formula & space group & system & theory & result \\
\hline
RhCo & P-6m2 & under biaxial strain of +1% in the (0001) plane & PBE & magnetic moment per atom 1.2 μB/atom \\
NiO & - & two-dimensional crystal, uniaxially strained in-plane by +2.4%, normal to a shortest lattice vector, remaining dimensions unchanged & WC & magnetic moment per atom 0.5 μB/atom \\
Ba2TiPbO6 & Amm2 & - & HSE06 & computed energy band gap 1.7 eV \\
CuAgTa2O6 & R32 & - & PBEsol & effective mass of electrons 0.61 m₀ \\
Al3B5N8 & P3m1 & - & r2SCAN+D3(BJ)+SOC & computed energy band gap 0.0 eV \\
AlGa2As3 & Imm2 & - & PBE & mean atomic volume 24 Å³ per atom \\
ordered Ge0.25Si0.75 & Pmc21 & applied [001]–[100] shear of +2.25% & r2SCAN & minimum optical phonon frequency ω_min at the Γ point (imaginary modes negative) 77.73 cm⁻¹ \\
MnFe & Pm-3m & +3% uniaxial strain along [111] & WC & DOS within ~0.2 eV of E_F 1.154 states/eV per atom; average Fermi velocity 3.024 10⁵ m/s; spin polarization ratio near the Fermi energy 52.59 %; largest on-site spin moment 1.647 μB \\
CaCd4La & F-43m & - & PET-MAD-S 1.6 (machine-learned potential) & mean atomic volume 25 Å³ per atom \\
Ta6C5 & C2/m & - & r2SCAN & ΔH_f -0.7 eV/atom \\
ordered Sc0.5Ga0.5N & R-3m & - & MACE-MPA-0 (machine-learned potential) & mean atomic volume 11 Å³ per atom \\
La2ScTiO6 & Pm & on the lattice of La2LuScO6 & PBE & DOS within ~0.2 eV of E_F 0.283 states/eV per atom; spin polarization ratio near the Fermi energy 92.44 %; largest on-site spin moment 0.618 μB \\
VPt2Se4Te2 & C2/m & uniaxial strain ε = +0.8% along [010] & PBE+D3(BJ) & unit-cell parameter a 6.618 angstrom; unit cell dimension b 11.28 angstrom; unit-cell edge length c 5.228 angstrom; mass density 8.626 g/cc; mean nearest-neighbour distance 2.555 angstrom; shortest center-to-vertex distance in the Se coordination polyhedron 2.518 angstrom \\
Zn2STe & P63mc & P3m1 order with 50% unlike pairs & PBE & configurational energy relative to the ordered P3m1 structure containing 25% unlike pairs 4.116 meV per atom \\
ordered Mg0.5Zn0.5O & R3m & under biaxial strain of +1.2% in the (0001) plane & PBEsol & minimum optical phonon frequency ω_min at the Γ point (imaginary modes negative) 122.0 cm⁻¹; mean clamped-ion dielectric constant 3.907 \\
ScGaAl2O6 & Cm & - & PET-OMat-S (machine-learned potential) & mean atomic volume 11 Å³ per atom \\